DFT results

* OH-terminated amorphous Al$_2$O$_3$ (7.2 OH nm⁻²), reaction O-H* + MoO2Cl2 → O-MoO2Cl* + HCl at a full inhibitor layer of pyrrole (bound by pyrrole + OH* → C4H4N* + H2O; 2.7 per nm²), less one molecule per cell,, cell footprint 1.11 nm², gas pressure set to 10 Pa: transition-state theory on r2SCAN+rVV10 (remark: not checked against measurements; no saddle was found; one patch of a glass that a learned potential made; the products lie above the transition state; the slab has a lower form; with estimated vibrations) log10 of the net rate per site in s⁻¹, ignoring competing reactions (250 °C) 3.6, log10 of the net rate per site in s⁻¹, ignoring competing reactions (400 °C) 3.2, log10 of the net rate per site in s⁻¹, ignoring competing reactions (550 °C) 2.9
* OH-terminated amorphous HfO$_2$ (6.7 OH nm⁻²), reaction O-H* + HfI4 → O-HfI3* + HI at a full inhibitor layer of (dimethylamino)trimethylsilane (bound by SiMe3(NMe2) + H* → SiC3H9* + C2H7N; 2.5 per nm²), less one molecule per cell,, cell footprint 1.19 nm², gas pressure set to 10 Pa: transition-state theory on r2SCAN+rVV10 (remark: not checked against measurements; a higher saddle may lie on the way; a lower path may exist; from a constrained structure, not a true saddle; one patch of a glass that a learned potential made; the rate leaves out the wait in a deeper state, so may be far too fast; the top may be a constrained point on the way into the layer; with estimated vibrations) log10 of the net rate per site in s⁻¹, ignoring competing reactions (150 °C) 2.8, log10 of the net rate per site in s⁻¹, ignoring competing reactions (250 °C) 2.3, log10 of the net rate per site in s⁻¹, ignoring competing reactions (350 °C) 1.7
* methylated amorphous SiO2 (a model of SiOCH), with 2.8 Si-CH3 and 1.4 OH per nm², carrying the product of C-H* + RuO4 → C-(RuO4·H)*, reaction RuO2(OH)(μ-O)* + H2 → RuHO2(μ-O)* + H2O, 1.45 nm² cell, gas at 10 Pa: transition-state theory on rev-vdW-DF2//r2SCAN+rVV10 (remark: not checked against measurements; one patch of a glass that a learned potential made; the slab may have a lower form; with estimated vibrations) log10 of the net rate per site in s⁻¹, ignoring competing reactions (150 °C) -13.3, log10 of the net rate per site in s⁻¹, ignoring competing reactions (250 °C) -10.2, log10 of the net rate per site in s⁻¹, ignoring competing reactions (350 °C) -8.2, log10 of the net rate per site in s⁻¹, ignoring competing reactions (450 °C) -6.7
* pristine Ru(0001), reaction [C2H3O2]* + TiCl4 → Cl* + [C2H3O2]TiCl3* at a full inhibitor layer of acetic acid (bound by AcOH → C2H3O2* + ½ H2; 7.6 per nm²), cell footprint 1.57 nm², gas pressure set to 10 Pa: transition-state theory on optB88-vdW//r2SCAN+rVV10 (remark: not checked against measurements; a chelated product may be lower; a product has no bond to the surface, and might desorb; the adsorbed precursor is ionized, so this holds only at about one per cell; with estimated vibrations) log10 of the net rate per site in s⁻¹, ignoring competing reactions (150 °C) -15.8, log10 of the net rate per site in s⁻¹, ignoring competing reactions (250 °C) -12.9, log10 of the net rate per site in s⁻¹, ignoring competing reactions (350 °C) -10.9
* pristine Cu(111), reaction [C4H9S]* + Hf(NO3)4 → NO3* + [C4H9S]Hf(NO3)3 at a full inhibitor layer of butanethiol (bound by BuSH → C4H9S* + ½ H2; 6.1 per nm²), less one molecule per cell,, cell footprint 1.48 nm², gas pressure set to 10 Pa: transition-state theory on rev-vdW-DF2//r2SCAN+rVV10 (remark: not checked against measurements; from a constrained structure, not a true saddle; the adsorbed precursor is ionized, so this holds only at about one per cell; the products lie above the transition state; with estimated vibrations) log10 of the net rate per site in s⁻¹, ignoring competing reactions (150 °C) -21.9, log10 of the net rate per site in s⁻¹, ignoring competing reactions (250 °C) -17.9, log10 of the net rate per site in s⁻¹, ignoring competing reactions (350 °C) -15.2
* native oxide of tungsten, modeled as amorphous WO$_3$ with 4.1 OH per nm², reaction MoCl5 → MoCl4* + Cl* at a full inhibitor layer of butanethiol (bound by BuSH + OH* → C4H9S* + H2O; 4.1 per nm²), cell footprint 1.46 nm², gas pressure set to 10 Pa: transition-state theory on HSE06-D3(BJ)//r2SCAN+rVV10 (remark: not checked against measurements; from a constrained structure, not a true saddle; one patch of a glass that a learned potential made; the product can fall back, so it assumes a further step that takes 1 s; with estimated vibrations) log10 of the net rate per site in s⁻¹, ignoring competing reactions (250 °C) -1.8, log10 of the net rate per site in s⁻¹, ignoring competing reactions (400 °C) -4.4, log10 of the net rate per site in s⁻¹, ignoring competing reactions (550 °C) -6.0
* pristine W(110), reaction AlMe3 → C3H8Al* + H* (by C-H scission; AlMe3 = trimethylaluminium) at a full inhibitor layer of bis(dimethylamino)dimethylsilane (bound by SiMe2(NMe2)2 → SiC4H12N* + C2H6N*; 1.3 per nm²), cell footprint 1.48 nm², gas pressure set to 10 Pa: transition-state theory on rev-vdW-DF2//r2SCAN+rVV10 (remark: not checked against measurements; a higher saddle may lie on the way; assumes that the H is carried off; from a constrained structure, not a true saddle; the top may be a constrained point on the way into the layer; with estimated vibrations) log10 of the net rate per site in s⁻¹, ignoring competing reactions (150 °C) -5.3, log10 of the net rate per site in s⁻¹, ignoring competing reactions (250 °C) -4.7, log10 of the net rate per site in s⁻¹, ignoring competing reactions (350 °C) -4.2
* bare TiN(100), reaction RuCp2 → C10H9Ru* + H* (by C-H scission, on the surface's metal atoms; RuCp2 = bis(cyclopentadienyl)ruthenium) at a full inhibitor layer of pyridine (bound by pyridine → C5H4N* + ½ H2; 4.5 per nm²), 1.78 nm² cell, gas at 10 Pa: transition-state theory on rev-vdW-DF2//r2SCAN+rVV10 (remark: not checked against measurements; from a constrained structure, not a true saddle; other bonds change too; the final products' energy is unknown; with estimated vibrations) log10 of the net rate per site in s⁻¹, ignoring competing reactions (150 °C) -49.2, log10 of the net rate per site in s⁻¹, ignoring competing reactions (250 °C) -39.7, log10 of the net rate per site in s⁻¹, ignoring competing reactions (350 °C) -33.3
* amorphous Si$_3$N$_4$ with 4.3×10¹⁴ cm⁻² NH$_2$ and 4.3×10¹⁴ cm⁻² NH, reaction N-H* + MoCl5 → N-MoCl4* + HCl at a full inhibitor layer of 2,2,6,6-tetramethyl-3,5-heptanedione (enol) (bound by Hthd + NH2* → C11H19O2* + NH3; 1.7 per nm²), cell footprint 1.16 nm², gas pressure set to 10 Pa: transition-state theory on HSE06-D3(BJ)//r2SCAN+rVV10 (remark: not checked against measurements; a higher saddle may lie on the way; from a constrained structure, not a true saddle; its edge-sharing tetrahedra may be unusually reactive; its electronic state is in doubt; one patch of a glass that a learned potential made; the by-product is still bonded; the slab has a lower form; with estimated vibrations) log10 of the net rate per site in s⁻¹, ignoring competing reactions (250 °C) -11.3, log10 of the net rate per site in s⁻¹, ignoring competing reactions (400 °C) -9.2, log10 of the net rate per site in s⁻¹, ignoring competing reactions (550 °C) -7.9
* pristine Mo(110), reaction MoO2Cl2 → MoO2Cl* + Cl* at a full inhibitor layer of hexafluoroacetylacetone (enol) (bound by Hhfac → C5HO2F6* + ½ H2; 2.6 per nm²), less one molecule per cell,, cell footprint 1.54 nm², gas pressure set to 10 Pa: transition-state theory on r2SCAN+rVV10 (remark: not checked against measurements; the product can fall back, so it assumes a further step that takes 1 s; with estimated vibrations) log10 of the net rate per site in s⁻¹, ignoring competing reactions (250 °C) 1.0, log10 of the net rate per site in s⁻¹, ignoring competing reactions (400 °C) 0.8, log10 of the net rate per site in s⁻¹, ignoring competing reactions (550 °C) 0.7
* a-Ta$_2$O$_5$ (4.7 OH nm⁻²) with coadsorbed MoCl$_4$* + Cl* from MoCl$_5$ (one surface O abstracted by Mo in the relaxed structure), reaction MoOCl4* + H2 → MoHOCl3* + HCl, cell footprint 1.27 nm², gas pressure set to 10 Pa: transition-state theory on r2SCAN+rVV10 (remark: not checked against measurements; one patch of a glass that a learned potential made; the precursor's own reaction is doubtful; the reference surface relaxed to a lower form; the slab has a lower form) log10 of the net rate per site in s⁻¹, ignoring competing reactions (150 °C) -10.4, log10 of the net rate per site in s⁻¹, ignoring competing reactions (250 °C) -7.9, log10 of the net rate per site in s⁻¹, ignoring competing reactions (350 °C) -6.2, log10 of the net rate per site in s⁻¹, ignoring competing reactions (450 °C) -5.0
* Si(100)-(2×1):H with one H per dimer atom, reaction Si-H* + Si3H8 → Si-SiH3* + SiH3(SiH3), cell footprint 1.18 nm², gas pressure set to 10 Pa: transition-state theory on HSE06-D3(BJ)//r2SCAN+rVV10 (remark: r2SCAN+rVV10 missed its lab check on sticking probabilities) log10 of the net rate per site in s⁻¹, ignoring competing reactions (150 °C) -19.4, log10 of the net rate per site in s⁻¹, ignoring competing reactions (250 °C) -15.7, log10 of the net rate per site in s⁻¹, ignoring competing reactions (350 °C) -13.2, log10 of the net rate per site in s⁻¹, ignoring competing reactions (450 °C) -11.3